First-principles data

| Crystal | Space group | Case | Functional | Result |
|---|---|---|---|---|
| wurtzite-stannite copper cadmium germanium sulfide | #31 | cadmium 3d5/2 core state | hybrid DFT (HSE06) | core-level-to-VBM binding energy difference 402.45 eV |
| monoclinic copper germanium sulfide | - | copper 2p core state, reference: copper, in space group 225 | DFT (r2SCAN) | core-level-to-VBM binding energy difference 932.49 eV; core-level binding energy shift -0.21 eV; initial-state component of the XPS chemical shift -0.97 eV; core-level shift due to final-state effects 0.76 eV |
| tungsten trioxide (WO$_{3}$) | #60 | oxygen 1s core state | hybrid DFT (HSE06) | core-level-to-VBM binding energy difference 526.76 eV |
| Al$_{4}$SiC$_{4}$ | #186 | carbon 1s core state, reference: graphite, in space group 194 | DFT (r2SCAN) | core-level-to-VBM binding energy difference 281.55 eV; core-level binding energy shift -2.85 eV; initial-state component of the XPS chemical shift -2.45 eV; core-level shift due to final-state effects -0.40 eV |
| silver indium telluride (AgInTe$_{2}$) | #122 | tellurium 3d core state, reference: NiTe2, in space group 164 | DFT (r2SCAN) | core-level-to-VBM binding energy difference 572.53 eV; core-level binding energy shift -0.09 eV; initial-state component of the XPS chemical shift -0.88 eV; core-level shift due to final-state effects 0.79 eV |
| rock-salt BaO | Fm-3m | Ba 3d core level, reference: barium, in space group 229 | DFT (r2SCAN) | core-level-to-VBM binding energy difference 778.37 eV; core-level binding energy shift -2.13 eV; initial-state component of the XPS chemical shift -3.84 eV; core-level shift due to final-state effects 1.71 eV |
| stannite copper cadmium tin sulfide | #121 | copper 2p core state, reference: copper, in space group 225 | DFT (r2SCAN) | core-level-to-VBM binding energy difference 932.18 eV; core-level binding energy shift -0.52 eV; initial-state component of the XPS chemical shift -1.42 eV; core-level shift due to final-state effects 0.90 eV |
| bismuth niobate (BiNbO$_{4}$) | #52 | oxygen 1s core state, reference: IrO2, in space group 136 | DFT (r2SCAN) | core-level-to-VBM binding energy difference 527.83 eV; core-level binding energy shift -2.17 eV; initial-state component of the XPS chemical shift -3.23 eV; core-level shift due to final-state effects 1.06 eV |
| G-lanthanum disilicate | - | oxygen 1s core state, reference: IrO2, in space group 136 | DFT (r2SCAN) | core-level-to-VBM binding energy difference 528.31 eV; core-level binding energy shift -1.69 eV; initial-state component of the XPS chemical shift -4.05 eV; core-level shift due to final-state effects 2.36 eV |
| TlAgTeO$_{3}$ | #45 | silver 3d5/2 core state | hybrid DFT (HSE06) | core-level-to-VBM binding energy difference 364.01 eV |
| keutschite (AgCu$_{2}$AsS$_{4}$) | - | arsenic 3d core state, reference: arsenic, in space group 166 | DFT (r2SCAN) | core-level-to-VBM binding energy difference 42.90 eV; core-level binding energy shift 1.20 eV; initial-state component of the XPS chemical shift 1.13 eV; core-level shift due to final-state effects 0.07 eV |
| Cu$_{2}$SiS$_{3}$ | #36 | sulfur 2p core state, reference: 2H-TaS2, in space group 194 | DFT (r2SCAN) | core-level-to-VBM binding energy difference 162.71 eV; core-level binding energy shift 1.90 eV; initial-state component of the XPS chemical shift 1.23 eV; core-level shift due to final-state effects 0.67 eV |
| LiBF4·H2O | Pnna | B 1s core level | hybrid DFT (HSE06) | core-level-to-VBM binding energy difference 189.76 eV |
| hafnium silicate (HfSiO$_{4}$) | #141 | silicon 2p core state, reference: silicon, in space group 227 | DFT (r2SCAN) | core-level-to-VBM binding energy difference 99.19 eV; core-level binding energy shift 0.40 eV; initial-state component of the XPS chemical shift -1.63 eV; core-level shift due to final-state effects 2.04 eV |
| orthorhombic perovskite calcium zirconate | - | zirconium 3d core state, reference: zirconium, in space group 194 | DFT (r2SCAN) | core-level-to-VBM binding energy difference 178.88 eV; core-level binding energy shift 0.08 eV; initial-state component of the XPS chemical shift -2.13 eV; core-level shift due to final-state effects 2.22 eV |
| Zn2VO(PO4)2 | I4cm | Zn 2p3/2 core level | hybrid DFT (HSE06) | core-level-to-VBM binding energy difference 1017.42 eV |